DFT (LDA) gives CuAgGa2O4 (space group P2/m) a mixing energy relative to CuGaO2 and AgGaO2 in the R-3m structure of 15.02 meV atom⁻¹.